With DFT (r2SCAN), we obtain for rhombohedral RhSrF<sub>6</sub> (R-3) an elastic constant C<sub>11</sub> of 83.4 GPa, an elastic constant C<sub>12</sub> of 34.7 GPa, an elastic constant C<sub>13</sub> of 27.8 GPa, an elastic constant C<sub>33</sub> of 131 GPa, an elastic constant C<sub>44</sub> of 26.1 GPa and an elastic constant C<sub>14</sub> of 0.4 GPa.
With DFT (r2SCAN), we obtain for monoclinic FeSc<sub>5</sub> (C2/m) an elastic constant C<sub>44</sub> of 34.7 GPa, an elastic constant C<sub>55</sub> of 34.9 GPa, an elastic constant C<sub>66</sub> of 32.4 GPa, an elastic constant C<sub>15</sub> of -4.2 GPa, an elastic constant C<sub>25</sub> of -10.2 GPa and an elastic constant C<sub>35</sub> of 11.0 GPa.
Calculations on monoclinic Cr<sub>2</sub>GaNaO<sub>8</sub> (C2/m) with DFT (r2SCAN) yield an elastic constant C<sub>46</sub> of -3.7 GPa.
Calculations on triclinic IrAgO<sub>4</sub> (P-1) with DFT (r2SCAN) yield an elastic constant C<sub>45</sub> of 1.0 GPa, an elastic constant C<sub>46</sub> of -5.1 GPa and an elastic constant C<sub>56</sub> of -1.3 GPa.